Calculated properties

hexagonal NiS, (10-10) facet, 11.8-Å-thick slab by PET-OMat-S (machine-learned potential) => surface formation energy 0.45 J/m^2
O1-LiS2Ti, (10-10) facet, 8.8-Å-thick slab by DFT (PBEsol) => surface formation energy 0.69 J/m^2
LiI (space group Fm-3m), (001) surface, 11.8 Å film by MACE-MPA-0 (machine-learned potential) => surface formation energy 0.08 J/m^2
wurtzite BeO (space group P63mc), (10-10) surface, 9.3 Å film by MACE-MPA-0 (machine-learned potential) => surface formation energy 1.42 J/m^2
C2WZr (space group P-6m2, hexagonal), (11-20) facet, 6.1-Å-thick slab by PET-OMAD-S (machine-learned potential) => surface formation energy 2.66 J/m^2
rock-salt CTi, (110) facet, 7.7-Å-thick slab by MACE-MPA-0 (machine-learned potential) => surface formation energy 3.47 J/m^2; vs lab value: CTi (Fm-3m): mean surface energy 1.19 J/m² (polycrystal)
PdPt (space group I41/amd, tetragonal), (110) facet, 5.6-Å-thick slab by rev-vdW-DF2 (remark: doubtful: it includes the strain energy of another functional's geometry) => surface formation energy 2.22 J/m^2
NbSi4Ti (space group Amm2, orthorhombic), (010) facet, 7.0-Å-thick slab by DFT (PBEsol) => surface formation energy 2.06 J/m^2
Co (space group Fm-3m), (001) surface, 8.7 Å film by revPBE (remark: doubtful: it includes the strain energy of another functional's geometry) => surface formation energy 2.61 J/m^2; vs lab value: Co (Fm-3m): mean surface energy 2.282 J/m² (high temperature, near melting point)
ilmenite-type LiNbO3 (space group R-3), (0001) surface, 14.2 Å film by r2SCAN meta-GGA => surface formation energy 0.33 J/m^2
delafossite AgInO2 (space group R-3m), (11-20) surface, 6.6 Å film by PET-OMat-S (machine-learned potential) => surface formation energy 0.78 J/m^2
ClFSr (space group P63/mmc, hexagonal), (11-20) facet, 4.1-Å-thick slab by DFT (PBEsol) => surface formation energy 0.43 J/m^2
CsCl-type RuSc, (110) facet, 13.6-Å-thick slab by PW91 (remark: doubtful: it includes the strain energy of another functional's geometry) => surface formation energy 1.81 J/m^2
gamma-TiCu (space group P4/nmm), (001) surface, 11.8 Å film by EAM (force field) => surface formation energy 1.81 J/m^2
Ni3Ga2Sn2 (space group C2/m), (001) surface, 9.8 Å film by PET-OMat-S (machine-learned potential) => surface formation energy 0.82 J/m^2
TiIrO4 (space group Cmmm), (100) surface, 12.8 Å film by vdW-DF-cx => surface formation energy 1.68 J/m^2